First-principles data

r2SCAN+rVV10 run on CaMg2Bi2 (P-3m1) finished: shear modulus μ = 27 GPa, elastic modulus = 66 GPa
DFT (r2SCAN) run on TbAg4Cd intermetallic (F-43m) finished: shear modulus μ = 35 GPa, elastic modulus = 93 GPa
DFT (r2SCAN) run on Ru5ZnSi4 (ruthenium zinc silicide) (P4/mmm) finished: shear modulus μ = 94 GPa, elastic modulus = 250 GPa
DFT-LDA run on B20 CoSi finished: shear modulus μ = 133 GPa, elastic modulus = 341 GPa